Computed values

| compound | case | method | remark | result |
|---|---|---|---|---|
| 4-atom W cluster adsorbed on Si(111) whose top Si atoms each carry one CH₃ | lowest-energy 3D or upright configuration | r2SCAN+rVV10 | the program warned about an electronic state | shortest W-W distance within the cluster 2.35 Å; shortest distance to a surface H atom 2.24 Å; net Bader charge on the cluster 0.11 e; net Hirshfeld spin moment on the cluster 0.0 μB; adhesion energy against the free cluster frozen in this shape (positive if bound) 1.04 eV |
| a 3-atom W cluster on bare RuO2(110) | lowest form found, including any reaction with the surface | PBEsol | it reacts with the surface, and a lower structure may well be missing; the slab's magnetism may be an artefact | shortest W-W distance within the cluster 2.77 Å; shortest distance to a surface O atom 1.80 Å; net Bader charge on the cluster 5.88 e; net Hirshfeld spin moment on the cluster 0.0 μB; adhesion energy against the free cluster frozen in this shape (positive if bound) 23.55 eV |
| cluster of 5 W atoms on the bare ZrN(100) surface | lowest-energy 3D or upright configuration | r2SCAN+rVV10 | the program warned about an electronic state | shortest W-W distance within the cluster 2.54 Å; shortest distance to a surface N atom 2.04 Å; net Bader charge on the cluster -0.24 e; net Hirshfeld spin moment on the cluster 2.5 μB; adhesion energy against the free cluster frozen in this shape (positive if bound) 13.02 eV |
| Ir(111)-supported W6 cluster | lowest-energy 3D or upright configuration | r2SCAN+rVV10 | - | shortest W-W distance within the cluster 2.42 Å; shortest distance to a surface Ir atom 2.50 Å; net Bader charge on the cluster 2.70 e; net Hirshfeld spin moment on the cluster 0.0 μB; adhesion energy against the free cluster frozen in this shape (positive if bound) 21.29 eV |
| Pt(111)-supported W6 cluster | lowest-energy 3D or upright configuration | r2SCAN+rVV10 | the program warned about an electronic state | shortest W-W distance within the cluster 2.46 Å; shortest distance to a surface Pt atom 2.49 Å; net Bader charge on the cluster 2.85 e; net Hirshfeld spin moment on the cluster 0.0 μB; adhesion energy against the free cluster frozen in this shape (positive if bound) 18.99 eV |
| a 2-atom W cluster on bare α-MoO3(010) | lowest heaped or upright form | r2SCAN+rVV10 | - | shortest W-W distance within the cluster 2.26 Å; shortest distance to a surface O atom 1.99 Å; net Bader charge on the cluster 2.04 e; net Hirshfeld spin moment on the cluster 2.8 μB; adhesion energy against the free cluster frozen in this shape (positive if bound) 6.32 eV |
| W_4 on α-cristobalite SiO₂(101) with 4.9 Cl/nm² | lowest-energy 3D or upright configuration | r2SCAN+rVV10 | may include a change of the surface itself | shortest W-W distance within the cluster 2.26 Å; shortest distance to a surface O atom 2.21 Å; net Bader charge on the cluster 0.86 e; net Hirshfeld spin moment on the cluster 0.1 μB; adhesion energy against the free cluster frozen in this shape (positive if bound) 2.40 eV |
| 4-atom tungsten nucleus on the surface of monolayer MoSe₂ | lowest-energy 3D or upright configuration | r2SCAN+rVV10 | - | shortest W-W distance within the cluster 2.28 Å; shortest distance to a surface Se atom 2.42 Å; net Bader charge on the cluster 1.24 e; net Hirshfeld spin moment on the cluster 0.0 μB; adhesion energy against the free cluster frozen in this shape (positive if bound) 4.76 eV |
| a 6-atom W cluster on TiN(111), with a full layer of O in the places of the next N | lowest heaped or upright form | r2SCAN+rVV10 | an idealized termination | shortest W-W distance within the cluster 2.36 Å; shortest distance to a surface O atom 2.00 Å; net Bader charge on the cluster 3.03 e; net Hirshfeld spin moment on the cluster 0.0 μB; adhesion energy against the free cluster frozen in this shape (positive if bound) 9.80 eV |
| a 3-atom W cluster on W(110) | lowest flat-lying form | r2SCAN+rVV10 | - | shortest W-W distance within the cluster 2.61 Å; shortest distance to a surface W atom 2.46 Å; net Bader charge on the cluster -0.48 e; net Hirshfeld spin moment on the cluster 0.0 μB; adhesion energy against the free cluster frozen in this shape (positive if bound) 16.23 eV |
| W_3 cluster on H-terminated Si₀.₅Ge₀.₅(100)-(2×1) (one H per dimer atom) | most stable structure found, including reactions with the surface | r2SCAN+rVV10 | an atom lies within the surface; it reacts with the surface, and a lower structure may well be missing | shortest W-W distance within the cluster 2.46 Å; shortest distance to a surface H atom 1.72 Å; net Bader charge on the cluster 2.12 e; net Hirshfeld spin moment on the cluster 0.0 μB; adhesion energy against the free cluster frozen in this shape (positive if bound) 10.88 eV |
| cluster of 2 W atoms on the bare (0001) surface of α-Al₂O₃ | lowest in energy among the flat-lying isomers | r2SCAN+rVV10 | - | shortest W-W distance within the cluster 2.22 Å; shortest distance to a surface O atom 2.05 Å; net Bader charge on the cluster 0.29 e; net Hirshfeld spin moment on the cluster 1.9 μB; adhesion energy against the free cluster frozen in this shape (positive if bound) 3.73 eV |